Calculated properties

Calculations on Al1 As3 Ga2 in Imm2 with r2SCAN meta-GGA yield a ΔH_f of -0.51 eV/atom.
Calculations on the diamond cubic Si (111) surface (15.8-Å-thick slab passivated with hydrogen) with GGA-PBEsol yield a theoretical lowest direct band-gap energy E_dir of 1.557 eV. Experiment gives bulk Si (diamond, Fd-3m) a smallest direct gap of 3.4 eV (approximate).
Calculations on a neutral vacant Ag site in Ag1 La1 O2 in P6_3/mmc (32-atom supercell, elemental reference states) with GGA-PBEsol (remark: doubtful: it includes the strain energy of another functional's geometry) yield a ΔE_f of 1.76 eV.
With revPBE, we obtain for As replacing N (site 2 of 3) in Hf1 N3 Nb1 Ti1 in C2 (1 out of 15) an average DOS within approximately ±0.4 eV of the Fermi level of 0.381 states/eV per atom.
With GGA-PBE, we obtain for the Ge2 Ni1 Ru1 (110) surface in P4/mmm (6.4 Å thick layer) an electron work function of 4.42 eV.
With r²SCAN+D3(BJ)-ATM+SOC, we obtain for the bcc Mo (110) surface (8.9 Å thick layer) an average DOS within approximately ±0.2 eV of the Fermi level of 0.853 states/eV per atom.
Calculations on Hf1 O16 Si6 Ti1 in C2 with GGA-PBEsol yield a mean interatomic distance between titanium and its 4 nearest neighbouring atoms of 1.800 angstrom and a mean interatomic distance between hafnium and its 4 nearest neighbouring atoms of 1.934 angstrom.
Calculations on Si1 Sn1 in P3m1 with GGA-PBEsol yield a ΔH_f of 0.12 eV/atom.
Calculations on an ultrathin sheet of Mo1 S1 Se2 Te1 W1 with GGA-PBEsol (remark: doubtful) yield a VBM depth below vacuum of 5.62 eV.
Calculations on Cd1 Hg2 S4 Zn1 in Cm with PBE+D4 (remark: doubtful: the gap is so narrow that the bands may be inverted) yield an electron effective mass of 0.05 m_0.
Calculations on a neutral vacant Sb site (next to 3 Se and 3 Te) in Sb2 Se2 Te1 in R3m (35-atom supercell, elemental reference states) with rev-vdW-DF2 yield a ΔE_f of 1.92 eV.
With PBE+D3(BJ), we obtain for a neutral Sb antisite on the Bi site (next to 3 Se and 3 Te) in Bi2 Sb2 Se3 Te3 in Cm (30-atom supercell, elemental reference states) a ΔE_f of 0.25 eV.
With GGA-PBE, we obtain for the Ce1 Fe1 Si1 (100) surface in P4/nmm (6.1 Å thick layer) an electron work function of 3.16 eV.
With GGA-PBEsol, we obtain for a neutral vacant Zn site in Mg1 Se2 Zn1 in P3m1 (supercell of 36 atoms) a mean radial displacement of the defect's first coordination shell (positive outward) of -0.016 angstrom and a largest atomic shift in the host crystal of 0.292 angstrom.
With GGA-PBE, we obtain for the (0001) surface of hcp Fe in P63/mmc (7.7 Å film) (remark: doubtful) an average DOS within approximately ±0.2 eV of the Fermi level of 1.804 states/eV per atom.
With r²SCAN+SOC, we obtain for HfZr2N3 in P-3m1 an average DOS within approximately ±0.2 eV of the Fermi level of 0.298 states/eV per atom.
Calculations on Ir1 Pd2 in Cmmm with PET-OMat-S (machine-learned potential) yield a volume per atom of 15.0 Å³/atom.
Calculations on B2 CoAl with GGA-PBEsol yield a free-carrier plasma energy averaged over all directions of 4.043 eV and an orientationally averaged ρλ figure of merit of 16.91 10⁻¹⁶ Ω m².
With rSCAN, we obtain for S1 Se1 in C2 (remark: doubtful: it includes the strain energy of another functional's geometry) an enthalpy of mixing ΔH_mix with respect to pure P3121 selenium and P3121 sulfur of 32.19 meV per atom.
Calculations on Re substituting for Mo in WMoS4 in Pmma (1 in 4) with optB88-vdW (remark: doubtful: it includes the strain energy of another functional's geometry) yield a substitution energy of 1.87 eV.
Calculations on HfSnSe4 in C2/m with PBE+D3(BJ) yield a theoretical lowest direct band-gap energy E_dir of 0.726 eV.
With PBEsol+SOC, we obtain for the rhombohedral Bi (0001) surface in R-3m (15.5 Å thick layer) (remark: doubtful) an average DOS within approximately ±0.2 eV of the Fermi level of 0.209 states/eV per atom.
Calculations on the hexagonal CdSe (10-10) surface (11.4 Å thick layer) with WC yield a theoretical E_gap of 1.10 eV. In the lab, bulk CdSe (P63mc) shows a band gap of 1.74 eV (300 K).
With GGA-PBEsol, we obtain for the (10-10) surface of hcp Ru in P63/mmc (14.0 Å film) a mean nearest-neighbour (NN) spacing of 2.611 angstrom, a slab thickness d between the centres of the outermost atoms of 12.21 angstrom and a shortest interatomic distance d_min of 2.587 angstrom.
With GGA-PBE, we obtain for SnGeSi10 in Cm a theoretical largest E_g near the Fermi energy of 0.303 eV and a theoretical energy gap between occupied and unoccupied states of 0.303 eV.
With GGA-PBE, we obtain for Br substituting for S (next to 3 W) in NbWS4 in P-6m2 (1 in 16) (remark: doubtful: it includes the strain energy of another functional's geometry) a substitution energy of 1.28 eV.
Calculations on Cd3 In1 in R-3m with MACE-MPA-0 (machine-learned potential) (remark: doubtful: it relaxed to a cell whose proportions differ from the given one's by over 8%) yield a K_0 of 36 GPa.
Calculations on Ge4 O1 S1 Se1 Te1 in Pm with r²SCAN+rVV10 (remark: doubtful) yield an electron effective mass of 0.76 m_0.
Calculations on Mg substituting for Na in NaBiTe2 in R3m (25% Mg) with DFT-LDA yield a theoretical largest E_g near the Fermi energy of 0.300 eV and a theoretical energy gap between occupied and unoccupied states of 0.000 eV.
With PET-MAD-S 1.6 (machine-learned potential), we obtain for Al1 Ga1 In4 N6 in Cm a longitudinal acoustic velocity (polycrystalline average) of 6.310 km s⁻¹, a v_t (polycrystal) of 3.386 km s⁻¹ and a Debye temperature from elastic constants of 469.4 K.
With PBE+D3(BJ), we obtain for an ultrathin sheet of In1 Sb1 Te3 in R3m (1-layer-thick film) a cleavage energy E_cl of 0.46 J/m^2.
With GGA-PBE, we obtain for a neutral vacant Hf site (7-fold site) in Cd1 Hf1 O3 in Cm (30-atom supercell, elemental reference states) (remark: doubtful) a ΔE_f of 12.61 eV.